First-principles data

Within r2SCAN+rVV10, HgIn2Se3S in R-3m (no spin) is found to have a formation energy of -0.58 eV atom⁻¹.
Within r2SCAN+rVV10, GeNbO3F(1 0 0) in P2_1/c is found to have an ionization potential (IP) of 6.97 eV.
Within DFT (r2SCAN), Ir6ZnGa2Al3 in Immm is found to have a volumetric mass density of 14.72 g/cc, an energy above the lowest-energy combination of other phases of 5 meV per atom, a cohesive energy of 5.80 eV atom⁻¹ and a density of states at the Fermi energy of 0.11 per eV per atom.
Within DFT (r2SCAN), Ca3SiO in Pm-3m is found to have a volumetric mass density of 2.64 g/cc, an energy above the lowest-energy combination of other phases of -25 meV per atom and a cohesive energy of 4.39 eV atom⁻¹.
Tl4Sr3O5 in C2/m was studied in DFT (r2SCAN), where its cell volume per atom equals 20.9 A^3/atom.
ordered CoSb0.5As0.5 in P-6m2 was studied in r2SCAN+rVV10, where its formation energy equals -0.07 eV atom⁻¹.
Within DFT (r2SCAN), ordered Sn0.5Ge0.5O2 in P2_1/c is found to have a volumetric mass density of 6.65 g/cc, an energy above the lowest-energy combination of other phases of 35 meV per atom and a cohesive energy of 4.89 eV atom⁻¹.
Ni4GaGe3 in Pm was studied in DFT-PBEsol, where its cell volume per atom equals 13.1 A^3/atom.
Within DFT (r2SCAN), Li4MgZn3N4 in P-43m is found to have a volumetric mass density of 4.33 g/cc, an energy above the lowest-energy combination of other phases of 2 meV per atom and a cohesive energy of 3.12 eV atom⁻¹.
Within hybrid DFT (HSE06), HgSiS3 in Pnma is found to have a computed E_g of 2.93 eV.
Hf3PdSb7 in P21/m was studied in DFT (r2SCAN), where its volumetric mass density equals 9.72 g/cc, its energy above the lowest-energy combination of other phases equals 15 meV per atom, its cohesive energy equals 4.19 eV atom⁻¹ and its density of states at the Fermi energy equals 0.29 per eV per atom.
ScTiN2(10-10) in P6_3/mmc was studied in DFT (r2SCAN), where its surface energy per unit area equals 1.86 J/m2.
Within r2SCAN+rVV10, K5PS(10-10) in P6_3/mmc is found to have a surface energy per unit area of 0.24 J/m2.
SrTaO2N in P212121 was studied in HSE06+D3, where its formation energy equals -2.58 eV atom⁻¹.
Within hybrid DFT (HSE06), Ba4HfTi3O12 in I4mm is found to have a magnetization M of 0.00 Bohr magnetons per atom.
The (101) surface of HoErOs2B4 in P21/m was studied in r2SCAN+rVV10, where its surface energy per unit area equals 2.38 J/m2.
Pa2GeO6 in P-1 was studied in DFT (r2SCAN), where its formation energy equals -3.21 eV atom⁻¹.
Si2BP in I-42d was studied in DFT (r2SCAN), where its r2SCAN high-frequency relative permittivity equals 10.32.
Within DFT (r2SCAN), BiInSn6Te8 in Immm is found to have a cell volume per atom of 32.4 A^3/atom.
Within r2SCAN+U, LuWO4 in P2/c is found to have a magnetization M of 0.00 Bohr magnetons per atom.
LiMg2Ni(2 2 1) in Fm-3m (no spin) was studied in DFT (r2SCAN), where its work function Φ equals 3.36 eV.
Al2TaSe4(10-11) in P-3m1 was studied in r2SCAN+rVV10 (remark: perhaps lowered by a distortion), where its surface energy per unit area equals 0.21 J/m2.
SrInNb2O6 in Fm-3m was studied in DFT (r2SCAN), where its cell volume per atom equals 13.2 A^3/atom.
Within DFT (r2SCAN), a neutral Zn vacancy in La4Zn2TaVO12 in P-1 is found to have a change in total supercell magnetisation on introducing a vacancy of -2 μB.